DFT results

HSE06 run on Pb5 S5 Se2 Sn2 (space group Cm, #8), neutral Se-on-S antisite (Se(S)) (site 2 of 5), supercell of 42 atoms finished: calculated largest gap near E_F = 0.414 eV, calculated highest occupied to lowest unoccupied eigenvalue gap = 0.414 eV
rMS-RPBEl run on (100)-oriented In1 La1 Y2 surface (space group I-4m2, #119), 9.5 Å thin film (remark: doubtful: it includes the strain energy of another functional's geometry) finished: surface energy = 0.8 J/m²
r2SCAN run on Ba2Sr3Pd (space group Immm), (100) surface, 8.8 Å film finished: workfunction = 2.4 eV
HSE06+D3(BJ) run on Hf1 S1 Te1 (space group P2_1/m, #11), neutral S interstitial (S(i)), supercell of 24 atoms finished: calculated largest gap near E_F = 0.705 eV, calculated highest occupied to lowest unoccupied eigenvalue gap = 0.705 eV
LDA run on (110)-oriented Hf5 Mn1 Rh4 surface (space group P4/mmm, #123), 9.0 Å thin film finished: workfunction = 4.0 eV
HSE06 run on (10-10)-oriented Ge2 Si1 Sn1 surface (space group P-3m1, #164), 3.6 Å layer with hydrogen surface passivation finished: calculated E_gap = 1.9 eV
r2SCAN run on Hf2 Se1 Zr1 (space group Cmcm, #63) finished: ΔE_f = -0.7 eV/atom
HSEsol run on KTaO3 (space group Amm2) (remark: doubtful) finished: orientationally averaged effective hole mass (harmonic average) = 1.378 m_e
PET-OMAD-S+D3(BJ) (machine-learned potential) run on Ga1 Mg2 N4 Sb1 (space group Pmc2_1, #26) finished: ΔE_f = -0.5 eV/atom
HSE06 run on Na3 Pt10 Si5 (space group R32, #155), Au substituting for Pt (Au(Pt)) (site 1 of 3), 1 out of 20 finished: N(E) within ~0.4 eV of E_F = 0.230 states/eV per atom
r2SCAN+D4 run on Bi5 La6 Sb1 (space group C2/m, #12) finished: N(E) within ~0.4 eV of E_F = 0.120 states/eV per atom
r2SCAN run on Ge1 N4 Si2 (space group P2_1/m, #11) finished: length of lattice vector a = 7.726 Å, lattice constant b = 2.961 Å, c-axis length = 7.762 Å, ρ_calc = 3.980 g cm⁻³, nearest-neighbor distance averaged over all atoms = 1.744 Å, lattice parameter β (conventional cell) = 119.7 degrees
BLYP run on Ba3 Ni1 O4 (space group R-3c, #167), Cu substituting for Ni (Cu(Ni)), 1 out of 4 finished: net spin magnetization integrated over the cell = 7 μB, largest local magnetic moment (spin contribution) = 1.284 μB
r2SCAN run on Mg1 O8 Ti4 (space group I-4m2, #119), neutral Ti interstitial (Ti(i)), supercell of 26 atoms finished: maximum host-atom displacement = 1.998 Å
r2SCAN+SOC run on Zn2SnSiP4 (space group I-4), As substituting for P, 1 in 16 (remark: doubtful: it includes the strain energy of another functional's geometry) finished: substitution energy = 0.2 eV
r2SCAN run on Al2AsSb (space group R-3m), Sn substituting for Sb, 1 in 13 finished: substitution energy = 0.3 eV
r2SCAN+D3(BJ)-ATM run on Al1 Ga2 In1 S6 (space group C2/c, #15), neutral In-on-Al antisite (In(Al)), 40-atom cell, chemical potentials of the pure elements finished: defect formation energy = 1.2 eV
r2SCAN run on Al4 Cu3 Mn1 (space group P4/mmm, #123) finished: length of lattice vector a = 2.863 Å, c-axis length = 12.76 Å, ρ_calc = 5.613 g cm⁻³, nearest-neighbor distance averaged over all atoms = 2.567 Å, minimum interatomic distance = 2.548 Å
PBEsol run on B4 La2 Mn2 Rh3 (space group Fmmm, #69) finished: calculated E_gap = 0.0 eV
MS-B86bl run on Si3 Zr5 (space group P-31m, #162), Sb substituting for Si (Sb(Si)), 1 out of 18 (remark: doubtful: it includes the strain energy of another functional's geometry) finished: substitution energy = 0.2 eV
TASK run on sodium hydrogen fluoride (space group Pnnm, #58), neutral missing H atom (v(H)), supercell of 32 atoms finished: net spin magnetization integrated over the cell = 0.999 μB, largest local magnetic moment (spin contribution) = 0.470 μB
r2SCAN run on Mg1 Sn2 (space group R32, #155), In substituting for Mg (In(Mg)), 1 out of 8 (remark: doubtful) finished: N(E) within ~0.4 eV of E_F = 0.408 states/eV per atom
LDA run on Cd1 S2 Zn1 (space group P3m1, #156), neutral missing Cd atom (v(Cd)) (site 3 of 3), 36-atom cell, chemical potentials of the pure elements (remark: doubtful: it includes the strain energy of another functional's geometry) finished: defect formation energy = 3.9 eV
vdW-DF3-opt1 run on As1 Pb1 Rb1 (space group P6_3mc, #186), neutral missing Rb atom (v(Rb)), 24-atom cell, chemical potentials of the pure elements finished: defect formation energy = 2.0 eV